Simulation summary

DFT-PBEsol gives Pb<sub>3</sub>O<sub>4</sub> in Pbam a formation energy of -1.08 eV per atom. In the lab, Pb3O4 (tetragonal, P42/mbc) shows a formation enthalpy of -734.7 kJ/mol (298 K).
DFT-PBEsol gives Pb<sub>2</sub>ZnMg<sub>3</sub>S<sub>4</sub>Se<sub>2</sub> in P1 a formation energy of -0.92 eV per atom.
DFT-r2SCAN gives HgPb<sub>4</sub>S<sub>5</sub> in I4/mmm a formation energy of -0.54 eV per atom.
mBEEF gives TiHfSi in P4/nmm a formation energy of -0.40 eV per atom.
DFT-HSE06 predicts that AgPd<sub>2</sub>Zn in Fm-3m has a formation energy of -0.44 eV per atom.
N12 gives Ge<sub>5</sub>S<sub>3</sub>Se<sub>6</sub>Te in P3m1 (remark: doubtful: it includes the strain energy of another functional's geometry) a formation energy of -0.10 eV per atom.
rSCAN predicts that K2MnF5 in P4/mmm (remark: not the ground state; doubtful: it includes the strain energy of another functional's geometry) has a formation energy of -3.01 eV per atom.
TPSS predicts that SnLa<sub>2</sub>Br<sub>2</sub> in R-3m (remark: doubtful: it includes the strain energy of another functional's geometry) has a formation energy of -1.50 eV per atom.
DFT-r2SCAN predicts that Hg<sub>4</sub>CdSeTe<sub>4</sub> in Imm2 has a formation energy of -0.29 eV per atom.
DFT-r2SCAN gives MgCo<sub>2</sub>RhSc<sub>4</sub> in R-3m a formation energy of -0.36 eV per atom.
PET-OMat-S (machine-learned potential) predicts that HgSn<sub>2</sub>MgSe<sub>4</sub> in Imma (Imma-type order, 46% pairs of dissimilar atoms) has a formation energy of -0.51 eV per atom.
DFT (LDA) predicts that Cr2MoAu12 in I4/m (remark: doubtful: it includes the strain energy of another functional's geometry) has a formation energy of 0.14 eV per atom.